First-principles data

3R-molybdenum(IV) sulfide (R3m), 2D sheet, 1 layer by PET-OMAD-S+D3(BJ) (machine-learned potential) => energy of cleavage 0.9 J/m²
monoclinic ordered TaS₀.₅Se₁.₅ (Pm), 2D sheet, 2 layers by PBE+D3(BJ) => energy of cleavage 0.6 J/m²
monoclinic MoSeS (molybdenum sulfoselenide) (C2/m), 2D sheet, 2 layers by PBE+D3(BJ) => energy of cleavage 0.6 J/m²
monoclinic ReMoS₄ (Pm), 2D sheet, 1 layer by PBE+D3(BJ) => energy of cleavage 0.6 J/m²
beta-gallium monosulfide, 2D sheet, 1 layer by PBE+D3(BJ) => energy of cleavage 0.3 J/m²
VAsO5 (P-1), sheet, 2 layers by MACE-MPA-0+D3(BJ) (machine-learned potential) => energy of cleavage -0.1 J/m²
BiTeI (P3m1), sheet, 2 layers by PET-MAD-S 1.6+D3(BJ) (machine-learned potential) => energy of cleavage 0.3 J/m²
trigonal Zn₃SiSe (P3m1), 2D sheet, 3 layers by rev-vdW-DF2 => energy of cleavage 0.4 J/m²
MoWTe4 (C2/m), sheet, 1 layer by r²SCAN+rVV10 => energy of cleavage 0.4 J/m²
hexagonal BP (boron monophosphide) (P6₃/mmc), 2D sheet, 2 layers by rev-vdW-DF2 => energy of cleavage 0.4 J/m²
CdCl2 (R-3m), sheet, 1 layer by rVV10 => energy of cleavage 0.3 J/m²
Bi2Sb4Se2Te7 (Cm), sheet, 2 layers by PBE+D3(BJ) => energy of cleavage 0.4 J/m²